Computed values

The (001) surface of MgZr3 [Pmmn] (11.0 Å film) was studied in HSE12s, where its calculated band gap equals 0.0 eV. Within HSE12, the (10-10) surface plane of hexagonal N3 Ru1 Ta2 [P-62m] (13.3 Å film) is found to have a work function of 4.6 eV. A neutral Sn vacancy (site 1 of 2) in ScAgSn2Se4 [P2/m] (32-atom cell, from the pure elements) was studied in DFT (LDA) (remark: doubtful: it includes the strain energy of another functional's geometry), where its defect formation energy equals -0.2 eV. Within DFT-HSE06, the (110) surface plane of tetragonal Ag1 Sc4 Zn1 [P4/mmm] (9.2 Å film) is found to have a density of states within about 0.2 eV of the Fermi level of 0.731 states/eV per atom. Within r²SCAN+rVV10, the (001) surface plane of monoclinic Fe2 Ir1 [C2/m] (5.8 Å film) is found to have a work function of 4.9 eV. Within r²SCAN+SOC, Hf replacing Ti (Hf_Ti) in corundum-type Ti₂O₃ [R-3c] (1 in 16) is found to have a substitution energy of 0.1 eV. Within DFT-r2SCAN, the (0001) surface plane of rhombohedral Pd2 Sc2 Sn1 [R-3m] (9.8 Å film) is found to have a surface energy of 1.4 J/m2. The (100) surface plane of tetragonal Al5 Fe2 Ti1 [I4/mmm] (5.9 Å film) was studied in PBEsol+DMFT, where its calculated band gap equals 0.0 eV. Within rVV10, a sheet of UB2O6 [C2/c] (2 layers) is found to have an ionization energy of 8.2 eV. tetragonal ordered Cs₀.₇₅Rb₀.₂₅SrSb [I4mm] was studied in PET-OMAD-S (machine-learned potential), where its transverse speed of sound in a polycrystal equals 1.267 km/s and its elastic Debye temperature equals 118.2 K. The (010) surface plane of orthorhombic Ag1 Ba1 [Pnma] (9.7 Å film) was studied in DFT-r2SCAN, where its density of states within about 0.2 eV of the Fermi level equals 0.670 states/eV per atom. Within DFT-HSE06, Se replacing As (Se_As) in tetragonal As2 Ba1 Ge2 [P4₂mc] (1 in 16) is found to have a calculated widest gap near the Fermi level of 0.677 eV and a calculated gap between filled and empty levels of 0.000 eV. Ag replacing In (Ag_In) in roquesite (CuInS₂) (1 in 8) was studied in DFT-PBEsol, where its substitution energy equals 1.5 eV. tetragonal Be1 Cd1 Se2 [I-42d] was studied in HLE16, where its mean electronic relative permittivity equals 5.257, its long-wavelength refractive index (mean over directions) equals 2.293 and its birefringence (extraordinary less ordinary index) equals -0.073. The (100) surface plane of tetragonal ordered Mg₀.₂₅Cd₀.₂₅Zn₀.₅O [I-4m2] (4.4 Å film) was studied in HSEsol, where its calculated smallest direct gap equals 2.909 eV. Within DFT-PBEsol, the (100) surface plane of tetragonal Mo2 Ta5 [I4/mmm] (4.8 Å film) is found to have a work function of 3.8 eV. Within DFT-PBEsol, the (10-10) surface plane of hexagonal Ga1 Ge2 Hf3 Ir3 [P-62m] (16.9 Å film) is found to have a surface energy of 2.7 J/m2. Sb replacing Ge (Sb_Ge) in tetragonal Ca5 Ga1 Ge2 [I4/mcm] (1 in 8) was studied in optPBE-vdW, where its density of states within about 0.4 eV of the Fermi level equals 0.615 states/eV per atom. Hf2TaNbO8 [Cmm2] was studied in DFT-r2SCAN, where its density of states within about 0.4 eV of the Fermi level equals 0.558 states/eV per atom. The (100) surface plane of triclinic Cl1 I1 Rb1 [P-1] (9.1 Å film) was studied in DFT (LDA), where its calculated band gap equals 1.8 eV. The (110) surface of Zr2Sn [I4/mmm] (13.1 Å film) was studied in DFT-r2SCAN, where its surface energy equals 1.4 J/m2. The neutral In vacancy (V_In) (site 2 of 4) in monoclinic As5 In6 N1 [Cm] (36-atom cell, from the pure elements) was studied in MS1 (remark: doubtful: it includes the strain energy of another functional's geometry), where its defect formation energy equals 3.1 eV. Within DFT-HSE06, the (100) surface of Hf5In2 [C2/m] (6.3 Å film) is found to have a calculated band gap of 0.0 eV. Within optB88-vdW, a (100) film of HfZrZn4 (about 8 Å thick ({11-20} on the underlying hexagonal axes)) is found to have a work function of 4.0 eV. Within optB88-vdW, the (010) surface plane of orthorhombic Hf2 Mo1 N2 Ti1 [Amm2] (7.5 Å film) is found to have a work function of 3.9 eV. Within DFT-r2SCAN, the neutral Zn vacancy (V_Zn) (site 3 of 3) in tetragonal Al3 Cu1 La2 Zn4 [P-4m2] (30-atom cell) is found to have a mean outward shift of the defect site's first shell of neighbours of -0.276 Å and a largest shift of a host atom of 0.490 Å. The (11-20) surface plane of rhombohedral Co2 Ni1 Pd2 [R3m] (7.8 Å film) was studied in DFT-PBEsol, where its mean distance to the nearest neighbour equals 2.403 Å, its distance between the film's outermost nuclei equals 6.840 Å and its shortest distance between two atoms equals 2.288 Å. Within DFT-PBEsol, the (101) surface plane of tetragonal Au4 Ca1 Pd2 [I4/mmm] (4.2 Å film) (remark: doubtful) is found to have a density of states within about 0.2 eV of the Fermi level of 0.416 states/eV per atom. Within DFT-HSE06, cubic F3 Pb1 [Fm-3m] is found to have an energy of formation of -2.2 eV/atom. Within DFT-PBEsol, P replacing Sb (P_Sb) in tetragonal Ca4 In1 Sb1 [P4/mmm] (1 in 4) is found to have a substitution energy of 0.1 eV. The (010) surface plane of orthorhombic Ag2 Ge1 S2 Te1 [Imm2] (17.8 Å film) was studied in vdW-DF2, where its ionization energy equals 5.4 eV. Within DFT-PBEsol, a neutral H interstitial in La2Rh3Al [R-3m] (24-atom cell, from the pure elements) is found to have a defect formation energy of -0.1 eV.